Calculations on an O atom (bonded to 1 In, 1 Ga and 2 Zn; 3.82 Å from the defect) at interstitial H (charge -1; as H on metal; nearest metals Ga at 1.6 Å, Zn at 1.8 Å, Zn at 2.5 Å, Ga at 2.6 Å and Zn at 2.7 Å) in a-InGaZnO4 obtained at a quenching rate of 3 K ps⁻¹ with HSE06 on r2SCAN geometries (remark: such values missed their lab check; a learned potential made the glass; usually not the lowest form at this charge) yield a NQCC C_Q for ¹⁷O of 3.10 MHz.